First-principles data

Task: estimate the r2SCAN meta-GGA result for manganese platinum germanide (Mn$_{2}$PtGe) (P4/mmm, #123) (-3.6% strain along [100], no Poisson relaxation).
Answer: electronic DOS in a window of about ±0.2 eV centered on the Fermi energy 0.557 states/eV per atom, average electron speed at the Fermi level 4.437 10⁵ m/s, spin polarisation of the electronic states near the Fermi level 9.26 %, largest local magnetic moment (spin contribution) 3.898 μ_B, strain-induced change in total energy 10.86 meV atom⁻¹ and tension-positive uniaxial stress -6.573 GPa

Q: What does HISS+SOC give for LaSnC (P4/nmm)?
A: The electronic DOS in a window of about ±0.2 eV centered on the Fermi energy is 0.387 states/eV per atom.

Task: estimate the HSE06 hybrid DFT result for Co2PdPt5 (I4/mmm).
Answer: mean atomic volume 14.6 Å³ per atom

Task: estimate the r2SCAN meta-GGA result for PtSrSeO$_{6}$ (P312, #149) (constrained to the SrPtWO$_{6}$ lattice).
Answer: average nearest-neighbor distance 1.951 angstrom and mean distance between the selenium site and the 6 closest atoms 1.851 angstrom